Calculated properties

GaInTe5 (No. 82); r²SCAN; cell volume per atom: 34.4 Å³/atom
Ga7AsSb6 (No. 160); r²SCAN; D(E) averaged from about 0.4 eV below to about 0.4 eV above E_F: 0.043 states/eV per atom